[DFT-HSE06] cubic SrTiO₃, substitutional Rh impurity at the Ti site (RhTi): nearest-neighbour Rh–O distance, charge state +2 = 1.90 Å, Rh displacement from the ideal lattice site, charge state +2 = 0.00 Å, nearest-neighbour Rh–O distance, charge state +1 = 1.86 Å, Rh displacement from the ideal lattice site, charge state +1 = 0.00 Å, nearest-neighbour Rh–O distance, charge state 0 = 1.95 Å, Rh displacement from the ideal lattice site, charge state 0 = 0.00 Å
[DFT-r2SCAN] MgAl₂O₄ spinel (Fd3̄m), substitutional Rh impurity at the Mg site (RhMg): nearest-neighbour Rh–O distance, charge state +1 = 1.93 Å, Rh displacement from the ideal lattice site, charge state +1 = 0.19 Å, nearest-neighbour Rh–O distance, charge state 0 = 2.06 Å, Rh displacement from the ideal lattice site, charge state 0 = 0.01 Å, nearest-neighbour Rh–O distance, charge state -1 = 2.09 Å, Rh displacement from the ideal lattice site, charge state -1 = 0.13 Å